First-principles data

Calculations on HgCd₃S₂Te₂ (P3m1, #156) with DFT-PBEsol yield a lowest optical phonon frequency at Γ (imaginary shown as negative) of 18.36 cm⁻¹.
With PET-OMat-S (machine-learned potential), we obtain for MgAl3 (I4/mmm) (on the lattice of VAl3) a lowest optical phonon frequency at Γ (imaginary shown as negative) of 226.0 cm⁻¹.
Calculations on BeCd3Te4 (I-42m) with DFT-PBEsol yield a lowest optical phonon frequency at Γ (imaginary shown as negative) of 39.96 cm⁻¹, a Tr(κL)/3 at 300 K of 4.614 W/mK, a κ_lat ⊥ c at 300 K of 4.862 W/mK, a κL along the c axis at 300 K of 4.118 W/mK and a mean phonon thermal conductivity κph at 300 K, excluding phonon-isotope scattering of 4.710 W/mK.
Calculations on ScZrSi₂As₂ (P4mm, #99) with PET-MAD-S 1.6 (machine-learned potential) yield a lowest optical phonon frequency at Γ (imaginary shown as negative) of 80.82 cm⁻¹.
Calculations on M'-LuTaO4 (P2/c) with DFT-PBEsol yield a lowest optical phonon frequency at Γ (imaginary shown as negative) of 99.45 cm⁻¹, a Tr(κL)/3 at 300 K of 4.787 W/mK and a mean phonon thermal conductivity κph at 300 K, excluding phonon-isotope scattering of 4.789 W/mK.
With PET-OMAD-S (machine-learned potential), we obtain for Ba2PdCuSb2 (P-6m2) a lowest optical phonon frequency at Γ (imaginary shown as negative) of 53.62 cm⁻¹.
With vdW-DF2, we obtain for InVO₄ (F4̄3m, #216) (lattice fixed to that of InTaO₄) a lowest optical phonon frequency at Γ (imaginary shown as negative) of 102.9 cm⁻¹.
With N12, we obtain for YScAl4 (F-43m) a lowest optical phonon frequency at Γ (imaginary shown as negative) of 190.7 cm⁻¹.
Calculations on Al₃PAs₂ (Imm2, #44) with DFT-PBEsol yield a lowest optical phonon frequency at Γ (imaginary shown as negative) of 91.90 cm⁻¹, an average electronic part of the relative permittivity of 9.139, a Tr(κL)/3 at 300 K of 43.67 W/mK, a mean phonon thermal conductivity κph at 300 K, excluding phonon-isotope scattering of 43.67 W/mK and a direction-averaged n(0) of 3.023.
With HSE12, we obtain for Heusler Co₂MnGa (Fm3̄m, #225) (+1.6% uniaxial deformation along [110]) (remark: doubtful) a lowest optical phonon frequency at Γ (imaginary shown as negative) of 165.4 cm⁻¹.
With DFT-HSE06, we obtain for Pd4Cu (I4/mmm) a lowest optical phonon frequency at Γ (imaginary shown as negative) of 76.46 cm⁻¹.
With DFT-r2SCAN, we obtain for CaTe (P6₃/mmc, #194) (+1.5% uniaxial deformation along [11̄00]) a lowest optical phonon frequency at Γ (imaginary shown as negative) of 83.75 cm⁻¹, a Tr(κL)/3 at 300 K of 4.621 W/mK, a κ_lat ⊥ c at 300 K of 4.341 W/mK, a κL along the c axis at 300 K of 5.180 W/mK and a mean phonon thermal conductivity κph at 300 K, excluding phonon-isotope scattering of 4.757 W/mK.